DFT results

1. Gd3TiO (space group P-4m2), on the lattice of Gd3ZrO: hybrid DFT (HSE06) (remark: doubtful) magnetic moment 0.00 μB per atom
2. HfZr3Co4Pt4In4 (space group No. 215), two-up, two-down spin sequence: DFT (PBEsol) magnetic moment 0.00 μB per atom
3. Ca3GdNP2 (space group Immm): MACE-MPA-0 (machine-learned potential) formation energy -1.22 eV per atom
4. Co5Pd (space group No. 164): PET-OMat-S (machine-learned potential) bulk modulus 178 GPa
5. Ni2AgCu6Sn3 (space group Imm2): SevenNet-0 (machine-learned potential) (remark: without LO-TO splitting) highest zone-center phonon 200 cm⁻¹
6. spinel zinc gallium oxide, -0.8% [001] uniaxial strain: hybrid DFT (HSE06) volume 10.4 Å³ per atom
7. CuAu-ordered GaP0.5As0.5 (space group No. 115), biaxially strained by -1% in the (001) plane: DFT (PBEsol) strain normal to the (001) plane 0.890 %
8. ZrSn3S8 (space group Cm): DFT (LDA) (remark: doubtful: it includes the strain energy of another functional's geometry) formation energy -0.83 eV per atom
9. Co2Pt2PdNi (space group No. 99), biaxially strained by -0.75% in the (001) plane: MACE-MPA-0 (machine-learned potential) energy relative to the unstrained cell 1.088 meV/atom, mean in-plane stress, positive in tension -1.758 GPa
10. Ni5PdIn2 (space group I4/mmm): SevenNet-l3i5 (machine-learned potential) elastic constant C44 73.09 GPa, Poisson's ratio (Hill average) 0.334, longitudinal speed of sound in a polycrystal 4.679 km/s, transverse speed of sound in a polycrystal 2.339 km/s, elastic Debye temperature 325.9 K
11. CaMg5As4 (space group P-3m1), +2% biaxial strain in the (0001) plane: PET-MAD-S 1.6 (machine-learned potential) volume 22.9 Å³ per atom
12. Na2ScAsSe2S2 (space group P2/m): hybrid DFT (HSE06) mean distance from the As site to its 6 nearest neighbours 2.629 Å